Simulation summary

Crystal; Space group; Theory; Magnetic moment per atom [μ_B/atom]
BeCN₂; I-4m2; r2SCAN+rVV10; 0.00